r²SCAN+rVV10 gives K2PtBi2 (No. 127) a computed VBM–CBM gap of 0.00 eV.